Simulation summary

We ran r2SCAN+SOC on Al3 Ca2 Pd1(10-10) surface (P6_3/mmc, #194) (9.7 Å thick film) (remark: doubtful: it includes the strain energy of another functional's geometry) and found that its E_surf is 0.9 J/m². When Cu_Ag in Ag1 Ga2 La1 Rh1 (Cmme, #67) (sublattice concentration 1/6) is calculated with AM05, the density of states within about 0.4 eV of the Fermi energy is 0.538 states/eV per atom. When a thin film exposing the (010) face of Ca1 Ga2 Pt1 (t ≈ 10 Å, outermost Ca atoms replaced with Sr) is calculated with HISS, the calculated band gap is 0.0 eV. We ran PBEsol+DMFT on Mn_Mo in Mo3 Rb1 S3 (P6_3/m, #176) (8.33% Mn doping) and found that its maximum long-time d-shell magnetic moment in the paramagnetic phase is 1.890 μ_B and its largest unscreened (instantaneous) d-shell local moment is 2.506 μ_B.